Calculated properties

Co2SiO4 in Fd-3m, no. 227 | PBEsol | density of states within about 0.4 eV of the Fermi energy 0.547 states/eV per atom | spin polarization P close to the Fermi level -99.23 % | largest local magnetic moment (spin contribution) 2.531 μ_B; vs experiment: Co2SiO4 (olivine, Pnma): ordered moment 3.86 μB (single crystal, for Co, 2.5 K, Co1 site (0,0,0), total moment, single-crystal neutron diffraction)
Ti2Co2GeSi in Pmn21, no. 31 | vdW-DF-C09 | density of states within about 0.4 eV of the Fermi energy 0.793 states/eV per atom